cubic Ba8SrB6N12 [#221]
functional: a photodiode's simulation (drift-diffusion, with HSE06's gap and AMSET on r2SCAN's bands)
photodiode quantum efficiency (QE) at 430 nm: 0.00 %